Simulation summary

amorphous mixed oxide of indium, gallium and zinc in the atomic proportions 1:3:6, O atom (bonded to 1 Ga and 3 Zn; 2.78 Å from the defect) at interstitial H (charge -1; as H on metal; nearest metals Zn at 1.7 Å, Ga at 1.9 Å, Zn at 2.1 Å, Ga at 2.4 Å and Zn at 2.9 Å) | HSE06 on r2SCAN geometries (remark: such values missed their lab check; a learned potential made the glass; usually not the lowest form at this charge; the sign means little, as η is near 1) | ¹⁷O quadrupolar coupling constant C_Q 3.74 MHz
BAs (F-43m), C on As's site at the coherent twin boundary on (111), a rotation twin, charge -1 | r2SCAN (VASP) | Bader charge of C at the site nearest the fault plane -2.0 e | closest carbon–boron contact at the position nearest the plane of the fault 1.720 Å | C off-site displacement (site nearest the fault plane) 0.01 Å | Bader charge of C far from the fault -2.0 e | distance from C to its nearest B neighbor in the bulk-like region far from the fault 1.724 Å | off-center displacement of C far from the fault 0.00 Å
Zr (P63/mmc), [2-1-10] tensile deformation with full transverse and shear relaxation | RPBE (remark: not checked against measurements) | engineering strain at the peak of the tensile stress–strain curve 5.0 %
amorphous Ru36W24C40 (a-Ru36W24C40), static configuration from a melt quench | r2SCAN + Kubo-Greenwood on PBEsol geometries (remark: this method missed its lab check on glasses; some light atoms bonded to each other; not fully relaxed; a learned potential made the glass) | ρ0 188 uOhm cm
W_6 on clean RuAl(110), lowest-energy structure found, unreacted with the surface | r2SCAN+rVV10 (remark: this method missed its lab check; the program warned about an electronic state; the slab's magnetism may be an artefact) | energy gain per atom on clustering of isolated adatoms (positive if clustering is favourable) 0.48 eV | detachment energy of one atom to an isolated adatom 0.47 eV | formation energy per atom with respect to bulk metal 1.62 eV | cohesive energy per atom of the adsorbed cluster, including its bonding to the surface, vs. free atoms (positive = bound) 6.73 eV | energy to split into supported clusters of 4 and 2 atoms 1.40 eV | energy to split into supported clusters of 3 and 3 atoms 1.70 eV
RuO2 (ruthenium oxide) (P42/mnm), Cl at a vacancy trap on the O sublattice, Cl adjacent to 3 Ru and 5 O | r²SCAN (remark: run without spin, though r2SCAN would give the crystal moments) | minimum Cl-Ru distance 2.17 Å | minimum Cl-O distance 2.57 Å | Cl offset from the closest perfect-lattice O position (a vacancy) 0.07 Å
monoclinic (P21/c) Hf0.5Zr0.5O2 with Ho on 12.5% of the cation sites and compensating vacancies on 3.12% of the O sites, stress-free, one quasi-random Hf14Zr14Ho4O62 cell | r2SCAN+rVV10 | CN_eff(Ho) 6.6 | mean Ho bond length 2.277 Å | CN_eff(Hf) 6.5 | mean Hf bond length 2.119 Å | CN_eff(Zr) 6.6 | mean Zr bond length 2.137 Å
one Ne atom on free-standing monolayer h-BN with a 16-atom hole (four rings, fused as in pyrene) whose 10 rim atoms each carry one H, the relaxed defect's faces differ, one named the top side | r2SCAN+rVV10 (remark: r2SCAN+rVV10 missed its lab check on the few such cases measured) | adsorption energy (in its physisorption well on the way in from above, negative if bound) -0.065 eV
Ta-terminated (0001) face of θ-TaN, ordered monolayer of the carboxylic acid C5H10O2 (R-COOH → RCOO* + ½ H2, R = butyl) | rev-vdW-DF2 (remark: not checked against measurements; the uncoated surface has a lower, rebuilt form; a small difference, which magnifies errors; at one density or more, a carboxylate has bent over, and binds through its carbon too) | ΔE_rxn per additional molecule for a coverage change from 3.84 to 4.48 nm⁻² (exothermic if negative) -2.2 eV | ΔE_rxn per additional molecule for a coverage change from 4.48 to 5.38 nm⁻² (exothermic if negative) -1.4 eV
(111) fcc Al/(001) B20 CoSi heterojunction, layers listed bottom to top, 15:5 commensurate supercell, up to 3% strain, close-packed directions misaligned by 3° between successive crystals | r2SCAN + Landauer transport (remark: this method missed its lab check on sharp joins of pure metals; an idealized interface; sensitive to the cell, as the crystal has few channels) | area-specific resistance 19.4 fΩ m² | average probability that an electron coming from the lower Al is reflected 97.4 % | averaged electron reflection probability from the overlying CoSi side 49.2 % | area-normalized Landauer conductance 0.03777 ×10¹⁵ S/m²
neutral aqueous hydrolysis of Ge(OH)3–OGe(OH)3 (a cluster mimicking GeO2) at the Ge–O bond, pure water, 6 explicit water molecules added, via the associative pathway | PBE0-D3(BJ)/SMD//B3LYP-D4 (remark: this method missed its lab check) | relative Gibbs energy of the post-reaction complex (25 °C, separated reactants as zero) 0.2 kJ/mol
free-standing wz-AlN(10-10) (bulk space group P6_3mc, thickness of 6 cation layers), 3×2 lateral cell (92 Å²), no adsorbates, 1 substitutional In at Al sites, dopants in the subsurface cation layer | r2SCAN+rVV10 (remark: this method missed its lab check) | E_seg of In from mid-film, negative = favorable -0.135 eV per In
gaseous Ti(CH2Ph)Cl3⁺, doublet, cation of: (benzyl)trichlorotitanium | ωB97X-D3(BJ) | Hirshfeld charge of the titanium atom 0.48 e | Hirshfeld charge on the benzyl ligand 0.66 e | Hirshfeld charge on each Cl atom -0.05 e | spin population (Hirshfeld) of the titanium atom 0.19 | Hirshfeld spin population on the benzyl ligand 0.80 | Hirshfeld ρs per Cl atom 0.01
a single Zr adatom on W(110) | transition-state theory on RPBE with r2SCAN+rVV10's prefactor (remark: the same calculation in r2SCAN+rVV10 missed its lab check on barriers) | surface-diffusion hop rate per path, lowest-barrier direction, 25 °C 130000 s⁻¹ | surface-diffusion hop rate per path, lowest-barrier direction, 100 °C 3.6e+06 s⁻¹ | surface-diffusion hop rate per path, lowest-barrier direction, 250 °C 1.6e+08 s⁻¹ | surface-diffusion hop rate per path, lowest-barrier direction, 400 °C 1.3e+09 s⁻¹
Si(110) surface with each outermost Si atom capped by one H atom, Ru atom (bonded to 4 O) of intact adsorbed RuO4, at a coverage of 0.80/nm² | r2SCAN+rVV10 (remark: at best metastable, as a reacted form is lower; a bond of the surface opens) | minimum Ru–O bond length 1.67 Å | maximum bond distance r_max(Ru–O) 1.90 Å | z coordinate relative to the highest non-hydrogen atom of the slab without adsorbate 3.0 Å
one adsorbed Na atom on an Ag(111) substrate | transition-state theory on PBEsol with r2SCAN+rVV10's prefactor (remark: the same calculation in r2SCAN+rVV10 missed its lab check on barriers; only a scale, as the barrier is under 3 kT) | surface-diffusion hop rate per path, lowest-barrier direction, 25 °C 6.5e+11 s⁻¹ | surface-diffusion hop rate per path, lowest-barrier direction, 100 °C 7.2e+11 s⁻¹ | surface-diffusion hop rate per path, lowest-barrier direction, 250 °C 8.1e+11 s⁻¹ | surface-diffusion hop rate per path, lowest-barrier direction, 400 °C 8.6e+11 s⁻¹
pristine GaN (10-10) facet, surface N atom (bonded to H and 3 Ga; level with the adsorbate-free surface's top heavy atom) beside reacted H2O (split into OH (on Ga) and H (on N)), at a coverage of 1.01/nm² | r2SCAN ΔSCF on r2SCAN+rVV10 geometries (remark: its lab check passed, but had no case like this; other products may be lower) | N 1s core-level binding energy (CLBE, from the surface's pre-adsorption vacuum level, aligned to one measured peak) 402.70 eV | N 1s binding energy shift relative to the substrate peak 0.91 eV | N 1s core-level shift excluding final-state screening, relative to the same line of the substrate 0.13 eV | N 1s XPS shift due to final-state effects, measured from the substrate's own peak 0.78 eV
SrF2(111), reaction Sr* + F* + Hdmae(g) → Sr(dmae)* + HF(g) (dmae = 2-dimethylaminoethoxide) at a top Sr atom (originally bonded to 7 F), 1.29 nm² cell | r2SCAN+rVV10 (remark: not checked against measurements) | ΔE of ligand uptake 0.37 eV
IrSi (iridium silicide) (Pnma), vacancy-mediated Be diffusion, Si-substitutional, in a pair with V_Si, axes chosen so that c > a > b | r²SCAN (remark: not checked against measurements) | binding energy of the solute–vacancy pair (positive values mean binding) 0.08 eV
gaseous TiCl2(NH2), name: amidodichlorotitanium | binary-encounter-Bethe (BEB) theory on G0W0 levels//ωB97X-D3(BJ) (remark: not checked against measurements) | total electron impact ionisation cross-section at 10 eV 0.0583 Å² | total electron impact ionisation cross-section at 12 eV 0.280 Å² | total electron impact ionisation cross-section at 15 eV 2.22 Å² | total electron impact ionisation cross-section at 20 eV 5.43 Å² | total electron impact ionisation cross-section at 30 eV 9.54 Å² | total electron impact ionisation cross-section at 50 eV 12.7 Å²
alpha-cristobalite SiO2 (101) surface carrying 4.9 × 10¹⁴ single silanols/cm², band of the O-H stretch of weakly hydrogen-bonded OH bonded to Si (mixed with the O-H stretch of OH bonded to Si; one mode per cell) at the reacting site after the step B-O-H* + HfCl4 → B-O-HfCl3* + HCl (earlier: BCl3 binds at O-H and loses Cl as HCl, then H2O replaces the grafted group's Cl with OH, releasing HCl (twice)), cell covering 1.6 square nanometres | r2SCAN+rVV10 (remark: such values missed their lab check in r2SCAN+rVV10; the product may have lower forms) | harmonic vibrational wavenumber ν̃ 3771 cm-1 | harmonic wavenumber after deuteration (H → D) 2747 cm-1
rutile GeO2 (P42/mnm), Ir on Ge's site, charge 0, spin 1/2, about D2h symmetry, nucleus: O with 3 Ge at 1.86 to 1.92 Å, 3.47 Å from the atom with the most spin, mean of 4 alike | r2SCAN on HSE06 geometries | ¹⁷O quadrupolar coupling constant CQ 7.80 MHz | integrated spin magnetization in the atom's Voronoi volume 0.001 electrons
the reaction MoO2Br2* → MoOBr2* + O* on Mo(110) precovered with 23.2 B per nm², 1.12 nm² cell | harmonic transition-state theory on r2SCAN+rVV10//rev-vdW-DF2 (remark: the same calculation in rev-vdW-DF2 missed its lab check on clean surfaces' barriers; a ligand has nearly left the adsorbed molecule; may be too fast, as any rise to the separated fragments isn't counted) | log10 of the forward rate constant in s⁻¹ at 200 °C 9.2 | log10 of the forward rate constant in s⁻¹ at 300 °C 9.8 | log10 of the forward rate constant in s⁻¹ at 400 °C 10.2
indium zinc oxide (amorphous, 2 In per 1 Zn), O atom (bonded to 3 In and 1 Zn; 3.95 Å from the defect) at interstitial H (charge -1; as H on metal; nearest metals In at 1.8 Å, In at 2.1 Å, In at 2.4 Å, Zn at 3.0 Å and Zn at 3.1 Å) | HSE06 on r2SCAN geometries (remark: such values missed their lab check; a learned potential made the glass; usually not the lowest form at this charge) | ¹⁷O quadrupolar coupling constant C_Q -3.74 MHz